Ge2Si [Imm2]; hybrid DFT (HSE06); calculated minimum vertical band gap 1.620 eV